DFT results

Calculations on LaPtAgAl5 in Imm2 with r²SCAN yield a L* of 82, an a* (CIELAB colour) of -2, a b* coordinate in CIELAB colour space of 0.00 and a C*_ab of 2.
Calculations on intermetallic Mg2Zn3Ga2 in C2/m with r²SCAN yield a L* of 87, an a* (CIELAB colour) of 1, a b* coordinate in CIELAB colour space of -6 and a C*_ab of 6.
With r²SCAN, we obtain for LaRhGeN in P4/nmm a L* of 63, an a* (CIELAB colour) of -1, a b* coordinate in CIELAB colour space of -6 and a C*_ab of 6.
With r²SCAN, we obtain for YAg8 in I4/mmm a L* of 89, an a* (CIELAB colour) of -3, a b* coordinate in CIELAB colour space of 16 and a C*_ab of 16.
Calculations on Hf6CuSb2 (hafnium copper antimonide) in P-62m with r²SCAN yield a L* of 76, an a* (CIELAB colour) of -1, a b* coordinate in CIELAB colour space of 2 and a C*_ab of 2.
With r²SCAN, we obtain for intermetallic Sc4OsCu2Ga in R-3m a L* of 71, an a* (CIELAB colour) of -3, a b* coordinate in CIELAB colour space of -4 and a C*_ab of 5.
Calculations on BaZn2SnSi (barium zinc tin silicide) in I4mm with r²SCAN yield a L* of 78, an a* (CIELAB colour) of 0.00, a b* coordinate in CIELAB colour space of -5 and a C*_ab of 5.
With r²SCAN, we obtain for C14 Laves phase ScTc2 in P63/mmc a L* of 84, an a* (CIELAB colour) of 2, a b* coordinate in CIELAB colour space of 5 and a C*_ab of 5.
With r²SCAN, we obtain for intermetallic Sc5NiPd2 in Pbam a L* of 74, an a* (CIELAB colour) of 4, a b* coordinate in CIELAB colour space of 5 and a C*_ab of 7.
With r²SCAN, we obtain for Rh3IrIn4 in P4/mmm a L* of 74, an a* (CIELAB colour) of 0.00, a b* coordinate in CIELAB colour space of 2 and a C*_ab of 2.
Calculations on Ba2Pd5Si4 in Fmmm with r²SCAN yield a L* of 71, an a* (CIELAB colour) of 0.00, a b* coordinate in CIELAB colour space of 7 and a C*_ab of 7.
With r²SCAN, we obtain for intermetallic InGa12Al6 in R-3m a L* of 94, an a* (CIELAB colour) of 0.00, a b* coordinate in CIELAB colour space of 1 and a C*_ab of 1.
With r2SCAN+rVV10, we obtain for BaYbCdSb2 (barium ytterbium cadmium antimonide) in Cmc21 a L* of 70, an a* (CIELAB colour) of -4, a b* coordinate in CIELAB colour space of -2 and a C*_ab of 5.
Calculations on Y2RuPt3Ga4 in P-4m2 with r²SCAN yield a L* of 79, an a* (CIELAB colour) of 0.00, a b* coordinate in CIELAB colour space of 1 and a C*_ab of 1.
With r²SCAN, we obtain for Rh4GeAs3 in Pm a L* of 77, an a* (CIELAB colour) of -1, a b* coordinate in CIELAB colour space of 3 and a C*_ab of 3.
With r²SCAN, we obtain for BiRhTe in Pmn21 a L* of 78, an a* (CIELAB colour) of 2, a b* coordinate in CIELAB colour space of 0.00 and a C*_ab of 2.
With r²SCAN, we obtain for Zr2Rh5ZnB2 in P4/mbm a L* of 77, an a* (CIELAB colour) of 3, a b* coordinate in CIELAB colour space of 4 and a C*_ab of 5.
Calculations on Ni8Ge2As in C2/m with r²SCAN yield a L* of 78, an a* (CIELAB colour) of 0.00, a b* coordinate in CIELAB colour space of 9 and a C*_ab of 9.
With r²SCAN, we obtain for ordered Mg0.5Zn0.5Ga in Cmcm a L* of 90, an a* (CIELAB colour) of -2, a b* coordinate in CIELAB colour space of -2 and a C*_ab of 3.
With r2SCAN+rVV10, we obtain for La6Se5 (lanthanum selenide) in C2/m a L* of 65, an a* (CIELAB colour) of 6, a b* coordinate in CIELAB colour space of 13 and a C*_ab of 15.
With r²SCAN, we obtain for La2NCl in R-3m a L* of 74, an a* (CIELAB colour) of 3, a b* coordinate in CIELAB colour space of 53 and a C*_ab of 53.
Calculations on Pa2CH2 in P-3m1 with r²SCAN yield a L* of 68, an a* (CIELAB colour) of 3, a b* coordinate in CIELAB colour space of 0.00 and a C*_ab of 3.
Calculations on intermetallic Mg5Zn2In in I4/mcm with r²SCAN yield a L* of 93, an a* (CIELAB colour) of 0.00, a b* coordinate in CIELAB colour space of 0.00 and a C*_ab of 0.00.
With r2SCAN+rVV10, we obtain for HfNbS4 (hafnium niobium sulfide) in P2/m a L* of 67, an a* (CIELAB colour) of -5, a b* coordinate in CIELAB colour space of 11 and a C*_ab of 12.